{"compound": "Ba6ZnAl", "space_group": "I4/mmm, no. 139", "system": "(001) surface, terminated by Ba over Ba", "method": "r2SCAN meta-GGA", "WF [eV]": 2.53}
{"compound": "Ba2In3Sn", "space_group": "Cm, no. 8", "system": "(001) surface, terminated by Ba over Sn", "method": "r2SCAN meta-GGA", "WF [eV]": 2.31}
{"compound": "L12 LuAl3", "system": "(110) surface, terminated by half a plane of Al over LuAl", "method": "r2SCAN meta-GGA", "WF [eV]": 3.96}
{"compound": "Sc4Rh2Pd", "space_group": "R-3m, no. 166", "system": "(01-12) surface, terminated by 2 Sc over 2 Rh", "method": "r2SCAN meta-GGA", "WF [eV]": 2.85}
{"compound": "Hf5Ge3", "space_group": "P63/mcm, no. 193", "system": "(10-10) surface, terminated by Ge over Hf", "method": "r2SCAN meta-GGA", "WF [eV]": 4.39}
{"compound": "Ca3YSe4", "space_group": "Cmmm, no. 65", "system": "(110) surface, terminated by half a plane of Ca over 2 Se", "method": "r²SCAN+rVV10", "WF [eV]": 3.01}
{"compound": "NdCuGe2", "space_group": "Cmcm, no. 63", "system": "(010) surface, terminated by Cu over 2 Ge", "method": "r2SCAN meta-GGA", "WF [eV]": 4.33}
{"compound": "Y2AlGe3", "space_group": "Pnma, no. 62", "system": "(001) surface, terminated by Y over Ge", "method": "r2SCAN meta-GGA", "WF [eV]": 4.02}
{"compound": "Mo2C", "space_group": "P-31m", "system": "(0001) surface, ending in half a plane of C over 3 Mo", "method": "r2SCAN meta-GGA", "WF [eV]": 5.10, "measured": "Mo2C (phase not stated): work function = 4.74 eV"}
{"compound": "Ca6NbO8", "space_group": "Fm-3m, no. 225", "system": "(100) surface, terminated by O over Ca4O2", "method": "r2SCAN meta-GGA", "WF [eV]": 2.06}
{"compound": "β-molybdenum disilicide", "system": "(10-10) surface, terminated by 2 Si over Si", "method": "r2SCAN meta-GGA", "WF [eV]": 4.67, "measured": "MoSi2 (I4/mmm): work function = 4.5 eV"}
{"compound": "LaNiZn", "space_group": "P-62m, no. 189", "system": "(11-21) surface, terminated by Zn over Ni", "method": "r2SCAN meta-GGA", "WF [eV]": 3.47}